Simulation summary

| formula | space group | case | method | remark | result | expt. |
|---|---|---|---|---|---|---|
| Co5Pb | No. 65 | without spin polarization | mBEEF | doubtful: it includes the strain energy of another functional's geometry | ΔE vs. the FM-initialized calculation 443.2 meV per Co atom | - |
| wadsleyite (magnesium orthosilicate) | - | at p = 5 GPa | HSE06+BSE | - | reflectivity at 589 nm 7.162 %; refractive index at 589 nm 1.731 | Mg2SiO4 (beta, Imma) at ambient pressure: refractive index = 1.702 (mean index of birefringent phase) |
| Mn3Co2PtNi2 | No. 42 | under biaxial strain of +2.4% in the (001) plane | GGA-PBEsol | doubtful | average volume per atom 11.7 A^3/atom | - |
| Ni2RhAl5 | No. 3 | - | SevenNet-l3i5 (machine-learned potential) | - | ΔH_f -0.55 eV/atom | - |
| La6Co2Pd | No. 162 | 33% unlike-species pairs, P-31m ordering | GGA-PBEsol | - | electronic DOS in a window of about ±0.4 eV centered on the Fermi energy 1.102 states/eV per atom; relative energy vs. the P-31m ordering with 67% heteroatomic pairs 9.608 meV atom⁻¹ | - |
| ErZrCo2 | No. 123 | - | PBEsol+SOC | - | magnetic moment 0.87 μB per atom | - |
| Ta2AuNiCu2In2 | No. 115 | - | optPBE-vdW | - | electronic DOS in a window of about ±0.2 eV centered on the Fermi energy 0.570 states/eV per atom | - |
| GaScO3 | No. 63 | in the GaAlO3 lattice | r²SCAN | - | computed VBM–CBM gap 3.64 eV | - |
| ZrPt2Se6 | No. 12 | under biaxial strain of +1.2% in the (001) plane | PBEsol0 | - | computed min. direct gap 1.806 eV | - |
| ZrCo5 | F-43m | -2.4% uniaxial strain along [111] | LDA | - | magnetic moment 0.97 μB per atom | - |
| ordered PbS0.4Te0.6 | No. 166 | - | HSE | - | computed min. direct gap 1.095 eV | - |
| MgCo6GaC2 | No. 225 | - | GGA-PBEsol | - | ΔH_f -0.16 eV/atom | - |
| Zr6NiSe2 | No. 189 | - | r²SCAN | - | ΔH_f -0.81 eV/atom | - |
| V4O9 | No. 62 | uniaxial [010] strain of +1.5% | rev-vdW-DF2 | - | magnetic moment 0.15 μB per atom | - |
| HfPd8 | No. 139 | - | GFN1-xTB (tight binding) | - | average volume per atom 16.6 A^3/atom | - |
| silver dicyanamide | No. 63 | uniaxial [001] strain of +2% | r²SCAN | doubtful | cell parameter a 3.517 Å | - |